First-principles data

formula	space group	functional	elastic constant C13 [GPa]	elastic constant C33 [GPa]	elastic constant C44 [GPa]	Poisson's ratio (Hill average)
rhombohedral HfGaS$_2$	R-3m	GGA-PBEsol	6.34	101.0	2.32	0.333